Calculated properties

At the DFT-PBEsol level, ScTaPb2 (Amm2, orthorhombic) shows a density of states N(E) averaged over approximately EF ± 0.4 eV of 0.743 states/eV per atom.
At the DFT-PBE level, Mo3ReS4Se4 (Pm, monoclinic) shows a density of states N(E) averaged over approximately EF ± 0.4 eV of 0.245 states/eV per atom.
According to DFT-PBEsol, Zr5Sn3 (P63/mcm, hexagonal) (remark: doubtful: the average over energy may be far from the value at the Fermi level itself, and can even change the other way) has a density of states N(E) averaged over approximately EF ± 0.4 eV of 0.636 states/eV per atom.
At the GFN1-xTB (tight binding) level, Pt5Se4 (P21/c) (-4.5% biaxial strain in the (001) plane, other dimensions held) shows a density of states N(E) averaged over approximately EF ± 0.4 eV of 0.345 states/eV per atom, an elastic strain energy of 74.60 meV/atom and a direction-averaged in-plane stress σip (positive for tension) of -15.29 GPa.
According to PBE+D3(BJ), Al2NAs (P3m1, trigonal) (using the Al2NP cell parameters) has a density of states N(E) averaged over approximately EF ± 0.4 eV of 0.253 states/eV per atom.
At the DFT-PBEsol level, Pt2HgSe3 (P-3m1) shows a density of states N(E) averaged over approximately EF ± 0.4 eV of 0.198 states/eV per atom.
At the SCAN level, Mo2GeSi3 (Aem2) shows a density of states N(E) averaged over approximately EF ± 0.4 eV of 0.101 states/eV per atom.
According to DFT-PBEsol, Pd4Au3Ag2Sn3 (P-3m1) (+2.4% biaxial strain in the (11-20) plane, other dimensions held) has a density of states N(E) averaged over approximately EF ± 0.4 eV of 0.413 states/eV per atom, an elastic strain energy of 15.51 meV/atom and a direction-averaged in-plane stress σip (positive for tension) of 5.723 GPa.
According to DFT-PBE, MoRu11 (R32) (+1% uniaxial strain along [1-100], other dimensions held) has a density of states N(E) averaged over approximately EF ± 0.4 eV of 0.912 states/eV per atom, an elastic strain energy of 2.273 meV/atom and a uniaxial tensile stress (negative in compression) of 5.216 GPa.
According to DFT-PBE, PdPt2Te3 (Cmc21, orthorhombic) ((001) biaxial strain, ε = -2%) has a density of states N(E) averaged over approximately EF ± 0.4 eV of 0.523 states/eV per atom and a direction-averaged in-plane stress σip (positive for tension) of -3.027 GPa.
At the DFT (r2SCAN) level, Sn2GePb5 (P3m1) (-1.5% uniaxial strain along [0001]) shows a density of states N(E) averaged over approximately EF ± 0.4 eV of 0.232 states/eV per atom.
According to DFT (LDA), TiVCo2Si2 (P21/m) (+2% biaxial strain in the (001) plane, other dimensions held) (remark: doubtful: the average over energy may be far from the value at the Fermi level itself, and can even change the other way) has a density of states N(E) averaged over approximately EF ± 0.4 eV of 0.779 states/eV per atom.
At the optB88-vdW level, ZrTiVN3 (P-3m1) (P-3m1 order with 0% unlike pairs) shows a density of states N(E) averaged over approximately EF ± 0.4 eV of 0.564 states/eV per atom.
According to DFT-PBEsol, SnZr2NbO8 (P-4m2, tetragonal) (remark: doubtful) has a density of states N(E) averaged over approximately EF ± 0.4 eV of 0.244 states/eV per atom.
At the DFT-PBEsol level, WTiAl10 (P312) (-3% uniaxial strain along [0001], other dimensions held) (remark: doubtful) shows a density of states N(E) averaged over approximately EF ± 0.4 eV of 0.466 states/eV per atom.
According to PBE+D3(BJ), W2MoHfS8 (P3m1, trigonal) has a density of states N(E) averaged over approximately EF ± 0.4 eV of 0.104 states/eV per atom.
At the DFT-PBE level, Ba2CaNb3O9 (Cmmm, orthorhombic) shows a density of states N(E) averaged over approximately EF ± 0.4 eV of 0.235 states/eV per atom.
According to DFT-PBE, Fe8Co5Pd3 (Cmm2, orthorhombic) ((001) biaxial strain, ε = +3%) has a density of states N(E) averaged over approximately EF ± 0.4 eV of 0.879 states/eV per atom, a spin polarization near EF of -66.86 %, a maximum spin magnetic moment on a single atom of 2.931 μ_B and a direction-averaged in-plane stress σip (positive for tension) of 7.121 GPa.
At the PBE+D3(BJ) level, Zr2SSe2Te (P3m1, trigonal) (uniaxially strained by -1% along [1-100]) shows a density of states N(E) averaged over approximately EF ± 0.4 eV of 0.474 states/eV per atom, an elastic strain energy of 0.580 meV/atom and a uniaxial tensile stress (negative in compression) of -0.627 GPa.
At the DFT-PBE level, IrO2 (Pa-3, cubic) (remark: doubtful) shows a density of states N(E) averaged over approximately EF ± 0.4 eV of 0.637 states/eV per atom.
At the SCAN level, Ge2Sc2Te5 (P-3m1, trigonal) (ordered P-3m1 structure with 0% unlike-atom pairs) shows a density of states N(E) averaged over approximately EF ± 0.4 eV of 0.488 states/eV per atom.
At the DFT (LDA) level, Ag2CuO3 (C2/c) (+1.5% uniaxial strain along [100]) shows a density of states N(E) averaged over approximately EF ± 0.4 eV of 0.497 states/eV per atom.
According to DFT (r2SCAN), ZrTi2NbSi8 (Pm, monoclinic) has a density of states N(E) averaged over approximately EF ± 0.4 eV of 0.325 states/eV per atom.
According to WC, orthorhombic Ba2LaCu3O7 ((001) biaxial strain, ε = +1.6%) (remark: doubtful) has a density of states N(E) averaged over approximately EF ± 0.4 eV of 0.391 states/eV per atom.